First-principles data

Within transition-state theory on optB88-vdW//r2SCAN+rVV10, the reaction MoCl5 → MoCl4* + Cl* at a full inhibitor layer of ethanol (bound by EtOH + OH* → C2H5O* + H2O; 5.4 per nm²), less one molecule per cell, on amorphous Al2O3 with 7.2 OH per nm² (1.11 nm² cell, gas at 10 Pa) (remark: not checked against measurements; a surface atom is drawn up, over an unknown barrier; from a constrained structure, not a true saddle; one patch of a glass that a learned potential made; the product can fall back, so it assumes a further step that takes 1 s; the slab has a lower form; the true top may be higher; with estimated vibrations) is found to have a log10 of the site-normalised net rate (s⁻¹) at 250 °C, parallel reactions not considered of -13.3, a log10 of the site-normalised net rate (s⁻¹) at 400 °C, parallel reactions not considered of -13.2 and a log10 of the site-normalised net rate (s⁻¹) at 550 °C, parallel reactions not considered of -13.3.

Within transition-state theory on ωB97M-V//r2SCAN+rVV10, the reaction O-[C3H9Si]* + Hf(OiPr)4 → O-Hf(OiPr)3* + [C3H9Si]OiPr (Hf(OiPr)4 = tetraisopropoxohafnium) at a full inhibitor layer of (dimethylamino)trimethylsilane (bound by SiMe3(NMe2) + H* → SiC3H9* + C2H7N; 2.8 per nm²) on a-SiO₂ slab with 4.1 surface OH per nm² (supercell area 1.45 nm², p_gas = 10 Pa) (remark: not checked against measurements; an unconfirmed saddle; one patch of a glass that a learned potential made; the separated products may be too high; the slab has a lower form; with estimated vibrations) is found to have a log10 of the site-normalised net rate (s⁻¹) at 150 °C, parallel reactions not considered of -18.1, a log10 of the site-normalised net rate (s⁻¹) at 250 °C, parallel reactions not considered of -15.9 and a log10 of the site-normalised net rate (s⁻¹) at 350 °C, parallel reactions not considered of -14.4.

Within transition-state theory on rev-vdW-DF2//r2SCAN+rVV10, the reaction Si2Cl6 → Si2Cl5* + Cl* at a full inhibitor layer of butanethiol (bound by BuSH → C4H9* + S* + ½ H2; 2.7 per nm²) on clean (110) surface of tungsten (supercell area 1.48 nm², p_gas = 10 Pa) (remark: not checked against measurements; an unconfirmed saddle; the product can fall back, so it assumes a further step that takes 1 s; with estimated vibrations) is found to have a log10 of the site-normalised net rate (s⁻¹) at 250 °C, parallel reactions not considered of -12.0, a log10 of the site-normalised net rate (s⁻¹) at 400 °C, parallel reactions not considered of -12.4 and a log10 of the site-normalised net rate (s⁻¹) at 550 °C, parallel reactions not considered of -12.6.

Within transition-state theory on optB88-vdW//r2SCAN+rVV10, the reaction [CHO2]* + Ru(tmm)(CO)3 → [CHO2]Ru(tmm)(CO)2* + CO (Ru(tmm)(CO)3 = tricarbonyl(trimethylenemethane)ruthenium) at a full inhibitor layer of HCOOH (bound by HCOOH → CHO2* + ½ H2; 7.6 per nm²), less one molecule per cell, on clean (0001) surface of ruthenium (supercell area 1.57 nm², p_gas = 10 Pa) (remark: not checked against measurements; from a constrained structure, not a true saddle; the final products' energy is unknown; with estimated vibrations) is found to have a log10 of the site-normalised net rate (s⁻¹) at 150 °C, parallel reactions not considered of -22.3, a log10 of the site-normalised net rate (s⁻¹) at 250 °C, parallel reactions not considered of -18.3 and a log10 of the site-normalised net rate (s⁻¹) at 350 °C, parallel reactions not considered of -15.5.

Within transition-state theory on rev-vdW-DF2//r2SCAN+rVV10, the reaction Ru(tmm)(CO)3 → Ru(tmm)(CO)2* + CO (Ru(tmm)(CO)3 = tricarbonyl(trimethylenemethane)ruthenium) on H-terminated Si₀.₅Ge₀.₅(100)-(2×1) (one H per dimer atom) (supercell area 1.22 nm², p_gas = 10 Pa) (remark: this method missed its lab check on sticking probabilities; one random arrangement of the alloy; with estimated vibrations) is found to have a log10 of the site-normalised net rate (s⁻¹) at 150 °C, parallel reactions not considered of -18.7, a log10 of the site-normalised net rate (s⁻¹) at 250 °C, parallel reactions not considered of -15.3, a log10 of the site-normalised net rate (s⁻¹) at 350 °C, parallel reactions not considered of -12.9 and a log10 of the site-normalised net rate (s⁻¹) at 450 °C, parallel reactions not considered of -11.2.

The reaction HfCp2Me2 → Hf(C5H5)Me2* + C5H5* (HfCp2Me2 = bis(cyclopentadienyl)dimethylhafnium) on clean (100) surface of TiN (supercell area 1.16 nm², p_gas = 10 Pa) was studied in transition-state theory on optB88-vdW//r2SCAN+rVV10 (remark: r2SCAN+rVV10 missed its lab check on sticking probabilities; the product can fall back, so it assumes a further step that takes 1 s), where its log10 of the site-normalised net rate (s⁻¹) at 150 °C, parallel reactions not considered equals -5.9, its log10 of the site-normalised net rate (s⁻¹) at 250 °C, parallel reactions not considered equals -5.4, its log10 of the site-normalised net rate (s⁻¹) at 350 °C, parallel reactions not considered equals -6.4 and its log10 of the site-normalised net rate (s⁻¹) at 450 °C, parallel reactions not considered equals -7.5.

Within transition-state theory on optB88-vdW//r2SCAN+rVV10, the reaction RuO4 → RuO3* + O* at a full inhibitor layer of benzotriazole (bound by benzotriazole → C6H4N3* + ½ H2; 4.7 per nm²) on clean (111) surface of copper (supercell area 1.48 nm², p_gas = 10 Pa) (remark: not checked against measurements; from a constrained structure, not a true saddle; the adsorbed precursor is ionized, so this holds only at about one per cell; the inhibitors move aside, over an unknown barrier; the rate leaves out the wait in a deeper state, so may be far too fast; the top may be a constrained point on the way into the layer; with estimated vibrations) is found to have a log10 of the site-normalised net rate (s⁻¹) at 150 °C, parallel reactions not considered of -10.8, a log10 of the site-normalised net rate (s⁻¹) at 250 °C, parallel reactions not considered of -8.6 and a log10 of the site-normalised net rate (s⁻¹) at 350 °C, parallel reactions not considered of -7.1.

Within transition-state theory on r2SCAN+rVV10, the reaction MoCl5 → MoCl4* + Cl* at a full inhibitor layer of aniline (bound by aniline + OH* → C6H6N* + H2O; 2.7 per nm²) on native oxide of molybdenum, modeled as amorphous MoO₃ with 4.1 OH per nm² (supercell area 1.46 nm², p_gas = 10 Pa) (remark: not checked against measurements; a structure isn't fully relaxed; from a constrained structure, not a true saddle; one patch of a glass that a learned potential made; the product can fall back, so it assumes a further step that takes 1 s; with estimated vibrations) is found to have a log10 of the site-normalised net rate (s⁻¹) at 250 °C, parallel reactions not considered of -4.9, a log10 of the site-normalised net rate (s⁻¹) at 400 °C, parallel reactions not considered of -6.8 and a log10 of the site-normalised net rate (s⁻¹) at 550 °C, parallel reactions not considered of -8.0.

The reaction N-H* + MoCl5 → N-MoCl4* + HCl at a full inhibitor layer of CF3COOH (bound by CF3COOH + NH2* → C2O2F3* + NH3; 3.4 per nm²), less one molecule per cell, on amorphous Si₃N₄ with 4.3×10¹⁴ cm⁻² NH₂ and 4.3×10¹⁴ cm⁻² NH (supercell area 1.16 nm², p_gas = 10 Pa) was studied in transition-state theory on optB88-vdW//r2SCAN+rVV10 (remark: not checked against measurements; its edge-sharing tetrahedra may be unusually reactive; one patch of a glass that a learned potential made; the slab has a lower form; with estimated vibrations), where its log10 of the site-normalised net rate (s⁻¹) at 250 °C, parallel reactions not considered equals -1.5, its log10 of the site-normalised net rate (s⁻¹) at 400 °C, parallel reactions not considered equals -1.4 and its log10 of the site-normalised net rate (s⁻¹) at 550 °C, parallel reactions not considered equals -1.3.

The reaction [C4H9S]* + Hf(NMe2)4 → NMe2* + [C4H9S]Hf(NMe2)3 (Hf(NMe2)4 = tetrakis(dimethylamido)hafnium) at a full inhibitor layer of butanethiol (bound by BuSH → C4H9S* + ½ H2; 5.9 per nm²), less one molecule per cell, on clean (110) surface of molybdenum (supercell area 1.54 nm², p_gas = 10 Pa) was studied in transition-state theory on rev-vdW-DF2//r2SCAN+rVV10 (remark: not checked against measurements; from a constrained structure, not a true saddle; the final products' energy is unknown; with estimated vibrations), where its log10 of the site-normalised net rate (s⁻¹) at 150 °C, parallel reactions not considered equals -66.1, its log10 of the site-normalised net rate (s⁻¹) at 250 °C, parallel reactions not considered equals -54.6 and its log10 of the site-normalised net rate (s⁻¹) at 350 °C, parallel reactions not considered equals -46.8.

The reaction Ru(tmm)(CO)3 → Ru(tmm)(CO)2* + CO (Ru(tmm)(CO)3 = tricarbonyl(trimethylenemethane)ruthenium) at a full inhibitor layer of aniline (bound by aniline + OH* → C6H6N* + H2O; 2.7 per nm²), less one molecule per cell, on a-TiO₂ slab with 4.1 surface OH per nm² (supercell area 1.46 nm², p_gas = 10 Pa) was studied in transition-state theory on r2SCAN+rVV10 (remark: not checked against measurements; an unconfirmed saddle; one patch of a glass that a learned potential made; with estimated vibrations), where its log10 of the site-normalised net rate (s⁻¹) at 150 °C, parallel reactions not considered equals -11.8, its log10 of the site-normalised net rate (s⁻¹) at 250 °C, parallel reactions not considered equals -9.8 and its log10 of the site-normalised net rate (s⁻¹) at 350 °C, parallel reactions not considered equals -8.3.

The reaction Hf(NMe2)4 → Hf(NMe2)3* + NMe2* (Hf(NMe2)4 = tetrakis(dimethylamido)hafnium) at a full inhibitor layer of 3-hexyne (bound by hexyne → C6H9* + ½ H2; 3.0 per nm²) on clean (111) surface of platinum (supercell area 1.67 nm², p_gas = 10 Pa) was studied in transition-state theory on r2SCAN+rVV10 (remark: not checked against measurements; from a constrained structure, not a true saddle; the final products' energy is unknown; with estimated vibrations), where its log10 of the site-normalised net rate (s⁻¹) at 150 °C, parallel reactions not considered equals -52.5, its log10 of the site-normalised net rate (s⁻¹) at 250 °C, parallel reactions not considered equals -43.9 and its log10 of the site-normalised net rate (s⁻¹) at 350 °C, parallel reactions not considered equals -38.0.

Within transition-state theory on rev-vdW-DF2//r2SCAN+rVV10, the reaction O-H* + Hf(NMe2)4 → O-Hf(NMe2)3* + HNMe2 (Hf(NMe2)4 = tetrakis(dimethylamido)hafnium) at a full inhibitor layer of aniline (bound by aniline + OH* → C6H6N* + H2O; 2.3 per nm²) on hydroxylated m-ZrO₂(1̄11) slab carrying 4.5 bridging OH per nm² (supercell area 1.33 nm², p_gas = 10 Pa) (remark: not checked against measurements; from a constrained structure, not a true saddle; the top may be a constrained point on the way into the layer; with estimated vibrations) is found to have a log10 of the site-normalised net rate (s⁻¹) at 150 °C, parallel reactions not considered of 1.2, a log10 of the site-normalised net rate (s⁻¹) at 250 °C, parallel reactions not considered of 0.4 and a log10 of the site-normalised net rate (s⁻¹) at 350 °C, parallel reactions not considered of -0.2.

Within transition-state theory on optB88-vdW//r2SCAN+rVV10, the reaction Ru(tmm)(CO)3 → Ru(tmm)(CO)2* + CO (Ru(tmm)(CO)3 = tricarbonyl(trimethylenemethane)ruthenium) on disordered RuO2 layer on Ru(0001), with 3.8 OH per nm² (a model of ruthenium's native oxide) (1.57 nm² cell, gas at 10 Pa) (remark: r2SCAN+rVV10 missed its lab check on sticking probabilities; includes a change of the surface's moments; its electronic state is in doubt; one patch of a glass that a learned potential made; other bonds change too; the adsorbed molecule has a nearly broken bond; the adsorbed product is no minimum; with estimated vibrations) is found to have a log10 of the site-normalised net rate (s⁻¹) at 150 °C, parallel reactions not considered of -5.2, a log10 of the site-normalised net rate (s⁻¹) at 250 °C, parallel reactions not considered of -4.4, a log10 of the site-normalised net rate (s⁻¹) at 350 °C, parallel reactions not considered of -3.8 and a log10 of the site-normalised net rate (s⁻¹) at 450 °C, parallel reactions not considered of -3.4.

The reaction O-[C3H9Si]* + HfCl4 → O-HfCl3* + [C3H9Si]Cl at a full inhibitor layer of (dimethylamino)trimethylsilane (bound by SiMe3(NMe2) + H* → SiC3H9* + C2H7N; 2.5 per nm²), less one molecule per cell, on a-Si₂N₂O surface with 1.7 NH₂ nm⁻², 3.4 OH nm⁻² and 3.4 NH nm⁻² (supercell area 1.18 nm², p_gas = 10 Pa) was studied in transition-state theory on rev-vdW-DF2//r2SCAN+rVV10 (remark: not checked against measurements; its edge-sharing tetrahedra may be unusually reactive; one patch of a glass that a learned potential made; the slab has a lower form; with estimated vibrations), where its log10 of the site-normalised net rate (s⁻¹) at 150 °C, parallel reactions not considered equals -11.5, its log10 of the site-normalised net rate (s⁻¹) at 250 °C, parallel reactions not considered equals -9.6 and its log10 of the site-normalised net rate (s⁻¹) at 350 °C, parallel reactions not considered equals -8.3.

Within transition-state theory on optB88-vdW//r2SCAN+rVV10, the reaction MoO2Cl2 → MoO2Cl* + Cl* at a full inhibitor layer of 3-hexyne (bound by hexyne → C6H9* + H*; 2.6 per nm²), less one molecule per cell, on bare C54 TiSi₂(001) surface (supercell area 1.57 nm², p_gas = 10 Pa) (remark: not checked against measurements; its electronic state is in doubt; the product can fall back, so it assumes a further step that takes 1 s; the slab has a lower form; with estimated vibrations) is found to have a log10 of the site-normalised net rate (s⁻¹) at 250 °C, parallel reactions not considered of -9.2, a log10 of the site-normalised net rate (s⁻¹) at 400 °C, parallel reactions not considered of -7.2 and a log10 of the site-normalised net rate (s⁻¹) at 550 °C, parallel reactions not considered of -5.9.

The reaction Ru(tmm)(CO)3 → Ru(tmm)(CO)2* + CO (Ru(tmm)(CO)3 = tricarbonyl(trimethylenemethane)ruthenium) at a full inhibitor layer of (dimethylamino)trimethylsilane (bound by SiMe3(NMe2) + H* → SiC3H9* + C2H7N; 3.4 per nm²) on a-InGaZnO₄ slab with 6.9 surface OH per nm² (supercell area 1.16 nm², p_gas = 10 Pa) was studied in transition-state theory on r2SCAN+rVV10 (remark: not checked against measurements; a structure isn't fully relaxed; from a constrained structure, not a true saddle; one patch of a glass that a learned potential made; the final products' energy is unknown; the slab has a lower form; with estimated vibrations), where its log10 of the site-normalised net rate (s⁻¹) at 150 °C, parallel reactions not considered equals -40.7, its log10 of the site-normalised net rate (s⁻¹) at 250 °C, parallel reactions not considered equals -33.1 and its log10 of the site-normalised net rate (s⁻¹) at 350 °C, parallel reactions not considered equals -27.8.

The reaction O-[C6H11]* + HfCl4 → O-HfCl3* + [C6H11]Cl at a full inhibitor layer of 3-hexyne (bound by hexyne + H* → C6H11*; 2.5 per nm²) on a-HfO₂ slab with 6.7 surface OH per nm² (supercell area 1.19 nm², p_gas = 10 Pa) was studied in transition-state theory on HSE06-D3(BJ)//r2SCAN+rVV10 (remark: not checked against measurements; from a constrained structure, not a true saddle; one patch of a glass that a learned potential made; the separated products may be too high; with estimated vibrations), where its log10 of the site-normalised net rate (s⁻¹) at 150 °C, parallel reactions not considered equals -15.1, its log10 of the site-normalised net rate (s⁻¹) at 250 °C, parallel reactions not considered equals -9.7 and its log10 of the site-normalised net rate (s⁻¹) at 350 °C, parallel reactions not considered equals -6.8.

Within transition-state theory on r2SCAN+rVV10, the reaction Si-H* + B2H6 → Si-B2H5* + H2 on Si(110) covered by a monolayer of hydrogen (one atom bound to each uppermost Si) (supercell area 1.25 nm², p_gas = 10 Pa) (remark: this method missed its lab check on sticking probabilities; a lower path may exist) is found to have a log10 of the site-normalised net rate (s⁻¹) at 150 °C, parallel reactions not considered of -16.3, a log10 of the site-normalised net rate (s⁻¹) at 250 °C, parallel reactions not considered of -12.9, a log10 of the site-normalised net rate (s⁻¹) at 350 °C, parallel reactions not considered of -10.5 and a log10 of the site-normalised net rate (s⁻¹) at 450 °C, parallel reactions not considered of -8.8.